Simulation summary

Q: What does hybrid DFT (HSE06) give for In4N2PAs in I-4 (-1.5% biaxial strain in the (001) plane)?
A: The calculated min. direct gap is 0.492 eV, the strain energy is 3.726 meV atom⁻¹ and the avg. in-plane stress (+ = tension) is -1.940 GPa.

Q: What does hybrid DFT (HSE06) give for EuAg3Ga in I4mm (remark: doubtful: it relaxed to a cell whose proportions differ from the given one's by over 8%)?
A: The DOS within ~0.2 eV of EF is 0.382 states/eV per atom, the spin polarisation in the vicinity of the Fermi level is 8.01 % and the maximum atom-resolved spin moment is 7.015 μB.

Q: What does DFT (r2SCAN) give for PtPdNbTi3 in I4/mmm?
A: The mass per unit volume is 9.248 g/cm3, the average nearest-neighbour interatomic distance is 2.734 angstrom, the cell parameter a is 4.565 angstrom, the unit cell dimension c is 18.54 angstrom, the mean Pd–neighbor distance (14 nearest neighbors) is 2.929 angstrom and the mean Pt–neighbor distance (14 nearest neighbors) is 2.934 angstrom.

Q: What does SOGGA give for Cd2Au5Ag in I4/mmm (on the lattice of AgAu5In2)?
A: The DOS within ~0.2 eV of EF is 0.305 states/eV per atom.

Task: estimate the DFT (r2SCAN) result for Nb2W4C3Si3 in P3m1.
Answer: ρph(300 K) in the ab plane 75.38 μΩ-cm, phonon contribution to the c-axis resistivity at room temperature 570.4 μΩ-cm, λep 0.584 and electronic mean free path at room temperature 2.856 nm

Task: estimate the DFT (r2SCAN) result for Ni2ZnCa2 in Immm (+1.6% biaxial strain in the (100) plane).
Answer: cell parameter a 4.068 angstrom, cell length b 5.325 angstrom, unit cell dimension c 8.884 angstrom, mass per unit volume 4.537 g/cm3, average nearest-neighbour interatomic distance 2.661 angstrom and distance from zinc to the closest atom in its first coordination shell 2.455 angstrom

Task: estimate the r2SCAN+rVV10 result for Rh2Mo in Immm.
Answer: DOS within ~0.2 eV of EF 1.017 states/eV per atom and Fermi-surface average of vF 4.047 10⁵ m/s

Q: What does DFT (PBEsol) give for AcRbTe2 in P63/mmc (on the lattice of CsAcTe2)?
A: The lowest q = 0 optical phonon frequency ν_opt (minus sign if imaginary) is 18.56 cm^-1, the average high-frequency dielectric constant is 5.658, the directionally averaged long-wavelength refractive index is 2.379 and the birefringence (ne − no) is -0.305.

Task: estimate the BEEF-vdW result for LuSbO4 in C2/c.
Answer: direction-averaged hole mass mh (harmonic mean) 3.583 m_0

Q: What does DFT (r2SCAN) give for LaLiOS in P4/nmm?
A: The E_form is -2.8 eV per atom.

Task: estimate the DFT-LDA result for half-Heusler HfIrSb in F-43m.
Answer: direction-averaged hole mass mh (harmonic mean) 0.298 m_0

Q: What does SCAN+rVV10 give for ordered Zn0.5Hg0.5TiO3 in R3 (-1.2% uniaxial strain along [0001])?
A: The strain energy is 0.934 meV atom⁻¹ and the longitudinal stress in uniaxial tension (+) or compression (−) is -2.151 GPa.